Simulation summary

orthorhombic PdCa₂Ba (Cmcm) / r²SCAN / Ba 5d partial density of states at the Fermi level per eV per Ba atom: 0.73 / Ca 3d partial density of states at the Fermi level per eV per Ca atom: 0.29 / Pd 4d partial density of states at the Fermi level per eV per Pd atom: 0.055